Computed values

Calculations on Ba2Ga3Si3In2 (C2) with WC (remark: doubtful: it includes the strain energy of another functional's geometry) yield a formation energy of -0.33 eV/atom. Calculations on NiAs-type SnCu (biaxially strained by -2.4% in the (10-10) plane) with HSE yield a mean in-plane stress, positive in tension of -3.143 GPa. With GGA-PBEsol, we obtain for Sc2InAlN4 (C2/m) (ε_[100] = -0.8%, uniaxial) an energy relative to the unstrained cell of 0.839 meV/atom and a uniaxial stress, positive in tension of -2.906 GPa. Calculations on Ba2SH2 (P-3m1) (at 3 GPa) with r2SCAN+D3(BJ) yield a volume of 23.8 Å³/atom. With r²SCAN, we obtain for HfPdCuIn (F-43m) ((110) in-plane biaxial strain of +4.5%, no out-of-plane cell relaxation) a mean distance to the nearest neighbour of 2.825 Å, a shortest distance from In to its first shell of neighbours of 2.811 Å and a longest distance from In to its first shell of neighbours of 2.949 Å. With r²SCAN, we obtain for Ge5C (P3m1) a density of states within about 0.2 eV of the Fermi level of 0.065 states/eV per atom. With r2SCAN+D4, we obtain for In3Al2Sb5 (I-4m2) a formation energy of -0.21 eV/atom. With r2SCAN+D3(BJ), we obtain for Bi2Te3-type indium(III) telluride (ε_[0001] = -2.4%, uniaxial) a mean transverse strain of 0.497 %. Calculations on NiCuGa (Amm2) with PET-OMat-S (machine-learned potential) yield a lowest optical phonon at the zone centre (negative if imaginary) of 59.84 cm⁻¹. With HSE, we obtain for GaAlSSe2 (Cc) (biaxially strained by -4.5% in the (001) plane) a volume of 22.6 Å³/atom. With GGA-PBEsol, we obtain for RuPd5 (P-62m) a bulk modulus of 226 GPa. Calculations on ScPt2Ga (P63/mmc) with HSEsol yield a lowest optical phonon at the zone centre (negative if imaginary) of 61.29 cm⁻¹. Calculations on CsKBr2 (R-3m) with DFT-LDA (remark: without LO-TO splitting) yield a highest zone-center phonon frequency of 130 cm-1. With HSE06+D3(BJ), we obtain for Ca2CdIBr5 (Cm) a lowest optical phonon at the zone centre (negative if imaginary) of 30.77 cm⁻¹. With HSE, we obtain for lanthanum tantalate (LaTaO4) (C2/c) a calculated smallest direct gap of 5.872 eV. Calculations on Ca2LaTaO6 (R-3) with GGA-PBEsol yield a static dielectric constant of 29.0. Measurements on Ca(La0.5Ta0.5)O3 (alloy, perovskite, P21/c) find a static permittivity of 23 (ceramic, microwave frequency).